Formula	Space group	Method	r2SCAN-BTE κl ∥ a at room temperature [W m⁻¹ K⁻¹]	κL along b at room temperature (r2SCAN, phonon BTE) [W m⁻¹ K⁻¹]	κL,c(300 K) from DFT (r2SCAN) + phonon BTE [W m⁻¹ K⁻¹]	Λ50 at room temperature (phonon BTE, r2SCAN) [nm]	Direction-averaged phonon thermal conductivity of the isotopically pure crystal at room temperature from the Boltzmann transport equation with r2SCAN [W m⁻¹ K⁻¹]	Four-phonon scattering fraction for heat-carrying modes at room temperature from the Boltzmann transport equation with r2SCAN [%]
ZnHg₂MgTe₄	I4̄	r2SCAN+rVV10	0.85	0.85	0.82	50.5	0.85	33.0
ZnHgMg₂S₄	I4̄2m	r2SCAN+rVV10	4.20	4.20	2.81	21.7	3.81	26.0
Ga2SnTe	I-42d	r2SCAN+rVV10	9.71	9.71	8.45	146.1	9.45	13.5
Al₂Si₂O₇	C2/c	r2SCAN+rVV10	20.13	19.00	22.75	138.3	20.77	10.5